First-principles data

DFT-r2SCAN run on Li5NbAl2 (R-3m, No. 166) finished: maximum local moment m_max = 0.54 Bohr magnetons, magnetic polarization J = 0.00 T, magnitude of the spin polarization at the Fermi level = 0.0 %, energy of the lowest non-ferromagnetic order relative to the ferromagnetic state = -9 meV per magnetic atom
DFT-PBEsol run on Sc2RhIr (Fm-3m, No. 225) finished: atomic volume = 16 Å³ per atom
r2SCAN, of the electrons alone, at long wavelengths run on LiScS2 (Cmmm, No. 65) finished: index of refraction (n) = 2.624, birefringence magnitude = 0.098
r2SCAN+rVV10 run on SrTa2Cl12 (P-4) finished: atomic volume = 28 Å³ per atom
r2SCAN+rVV10 run on InSn2Cl5 (P21/c, No. 14) finished: pressure dependence of the mean index of refraction d⟨n⟩/dP = 108.27 10⁻³ per GPa, maximum stress-optic coefficient = 42.44 per TPa, maximum acousto-optic figure of merit M_2 for longitudinal waves = 317.33 10⁻¹⁵ s³/kg, Brillouin figure (n⁷p²/ρv)_max = 3153 10⁻⁹ m² s/kg
the Bethe-Salpeter equation (on r2SCAN's bands) run on RbIn2BrCl2 (Immm, No. 71) finished: E_b^BSE (lowest singlet exciton) = 0.392 eV, splitting between the lowest singlet and the lowest bright exciton = 0.000 meV, offset above S_1 of the lowest singlet exciton that is not optically dark = 0.000 meV, total oscillator strength of the lowest bright exciton = 0.90 per nm³, oscillator strength f of the lowest-energy bright exciton, maximized over light polarization = 2.7 per nm³
r2SCAN+D4 run on Ge2As2SeCl4 (Imm2, No. 44) finished: theoretical band gap = 0.8 eV
r2SCAN+rVV10 run on SrAtF (P4/nmm, No. 129) finished: formation energy per atom = -3.0 eV/atom